- triclinic C13H13ClN4O6 (space group P-1): r2SCAN+rVV10 shifted to the HSE06 gap index of refraction at 589 nm for light polarized 33° from the c-axis 1.65, refractive index at 589 nm in a direction 35° from the b axis 1.80, refractive index n at 26° from [100] (λ = 589 nm) 1.92
- TlOs(SO4)2 (space group C2/m): r2SCAN shifted to the HSE06 gap refractive index at 589 nm normal to the bc plane 1.80, refractive index along the c axis at 589 nm 1.87, index of refraction along b at a wavelength of 589 nm 1.99
- trigonal MnAc6Si2S14 (space group P3): r2SCAN+rVV10 shifted to the HSE06 gap n⊥c (λ = 589 nm) 2.45, refractive index along the c axis at 589 nm 2.44
- monoclinic BaNiSe2O6 (space group C2/c): r2SCAN+U shifted to the HSE06 gap index of refraction at 589 nm for light polarized 26° from the c-axis 1.85, index of refraction along b at a wavelength of 589 nm 1.91, refractive index n at 18° from [100] (λ = 589 nm) 1.93
- monoclinic AlGa2BiSe6 (space group C2/c): r2SCAN+rVV10 shifted to the HSE06 gap n(589 nm) nearly ⊥ bc 2.73, index of refraction along b at a wavelength of 589 nm 2.95, index of refraction at 589 nm for light polarized 3° from the c-axis 3.13
- Tl6O2Se (space group P31m): r2SCAN+rVV10 shifted to the HSE06 gap n⊥c (λ = 589 nm) 4.30, refractive index along the c axis at 589 nm 3.70
- orthorhombic AlKRb2As2 (space group Ibam): r2SCAN+rVV10 shifted to the HSE06 gap refractive index n along [100] at λ = 589 nm 2.98, index of refraction along b at a wavelength of 589 nm 2.94, refractive index along the c axis at 589 nm 2.89
- monoclinic LaO2H2I (space group P21/m): r2SCAN shifted to the HSE06 gap n(589 nm) nearly ⊥ bc 2.02, index of refraction along b at a wavelength of 589 nm 2.06, index of refraction at 589 nm for light polarized 4° from the c-axis 2.09